First-principles data

TiHf7O16 (space group P-1, No. 2); r2SCAN meta-GGA; density 9.49 g/cc; formation energy ΔE_cp relative to the most competing phases 16 meV per atom; atomisation energy per atom 7.67 eV atom⁻¹
ZnMg3S4 (space group P-43m, No. 215); r2SCAN meta-GGA; density 2.53 g/cc; formation energy ΔE_cp relative to the most competing phases 35 meV per atom; atomisation energy per atom 3.77 eV atom⁻¹
GaNaP (space group C2/m, No. 12); r2SCAN+rVV10; density 3.14 g/cc; formation energy ΔE_cp relative to the most competing phases 99 meV per atom; atomisation energy per atom 2.96 eV atom⁻¹
Sn2Ca2BaO7 (space group Cmc21, No. 36); r2SCAN meta-GGA; density 5.66 g/cc; formation energy ΔE_cp relative to the most competing phases 55 meV per atom; atomisation energy per atom 5.28 eV atom⁻¹
Ga2Si2O7 (space group P21/c); r2SCAN meta-GGA; density 4.24 g/cc; formation energy ΔE_cp relative to the most competing phases 32 meV per atom; atomisation energy per atom 5.74 eV atom⁻¹
Sn3Se4 (space group R-3m, No. 166); r2SCAN meta-GGA; density 5.85 g/cc; formation energy ΔE_cp relative to the most competing phases 44 meV per atom; atomisation energy per atom 3.24 eV atom⁻¹; total DOS at the Fermi energy 0.37 per eV per atom
PbLiI3 (space group R-3, No. 148); r2SCAN+rVV10; density 5.37 g/cc; formation energy ΔE_cp relative to the most competing phases 30 meV per atom; atomisation energy per atom 2.77 eV atom⁻¹
HgH10C6O2 (space group P21/c, No. 14); r2SCAN+rVV10; density 2.93 g/cc; formation energy ΔE_cp relative to the most competing phases 182 meV per atom; atomisation energy per atom 4.26 eV atom⁻¹